Calculated properties

According to HSE06, the (110) face of CaSrPBr in P4/mmm, tetragonal (12.3-Å-thick slab) has an ionization potential of 3.7 eV.